First-principles data

Crystal	Symmetry	Method	Remark	Energy of formation [eV per atom]
trigonal MoRe2S5Te	P3m1	rVV10	-	-0.4
cubic Bi4Rh4TiHf3	P-43m	rSCAN	-	-0.7
hexagonal MgPd2Hf	P63/mmc	GAM	-	-0.3
tetragonal AlRhCo2	P4/mmm	r2SCAN+rVV10	-	-0.3
rhombohedral GeSb2S4	R-3m	r2SCAN+rVV10	-	-0.3
tetragonal Pt2MnMgSr	I-4m2	BLYP	not the ground state	-0.9
trigonal CdInCsBr6	P312	LDA	-	-1.3
VTeCl	C2/m	HSE06+D3(BJ)	-	-0.8
orthorhombic HfNbTa2N4	Pmm2	rVV10	-	-1.2
tetragonal PtBaSi3	I4mm	optPBE-vdW	-	-0.6
tetragonal Au3PdZr2	P4mm	r2SCAN+SOC	-	-0.8
ZrTiHfS6	Cm	optB88-vdW	-	-1.8
Cu2ZnSiS2Te2	C2	vdW-DF-C09	-	-0.3
Hf2NbC3	P-3m1	GGA-PBEsol	-	-0.9
RuIr	P3m1	SevenNet-l3i5 (machine-learned potential)	-	0.0
Sr2CoAuN	P4/mmm	GGA-PBEsol	-	-0.6